Calculated properties

L12 VIr3, H_i (q = 0) defect, supercell of 32 atoms | DFT (r2SCAN) | DOS within ~0.4 eV of E_F 0.584 states/eV per atom